PBEsol run on Ti6In2O (space group Fm-3m, No. 225) finished: relative energy E_rel (reference: P-3m1 structure) = 11.36 meV/atom
HSE06 run on Mg2Cu (space group P4/mmm, No. 123) (remark: doubtful: it includes the strain energy of another functional's geometry) finished: relative energy E_rel (reference: P-3m1 structure) = -73.81 meV/atom
RPA@r2SCAN run on O1-nickel(IV) oxide (space group P-3m1, No. 164), C2/m symmetry prior to optimization finished: relative energy E_rel (reference: P-3m1 structure) = -0.08 meV/atom
RPA@r2SCAN run on PtAuPb2 (space group R-3m, No. 166) finished: relative energy E_rel (reference: P-3m1 structure) = 116.7 meV/atom